DFT results

| crystal | space group | case | functional | result |
|---|---|---|---|---|
| Mg2ScCrO6 | C2/m | on the lattice of Mg2ScMoO6 | DFT (PBEsol) | average DOS within approximately ±0.2 eV of the Fermi level 0.306 states/eV per atom; DOS spin polarization near EF 100 %; maximum spin magnetic moment on a single atom 1.160 μB |
| monoclinic VFe5S8 | Pm | - | PET-OMat-S (machine-learned potential) | volume per atom 16 Å^3/atom |
| monoclinic ordered MgGeSe1.5Te1.5 | Cm | (001) biaxial strain, ε∥ = +2%, ε⊥ = 0 | rev-vdW-DF2 | average DOS within approximately ±0.2 eV of the Fermi level 0.127 states/eV per atom; ΔE vs. the undeformed cell 5.585 meV per atom; mean in-plane stress σ∥ (positive = tensile) 1.636 GPa |
| Y2Ni4In3 | P-3m1 | - | SevenNet-l3i5 (machine-learned potential) | E_form -0.3 eV atom⁻¹ |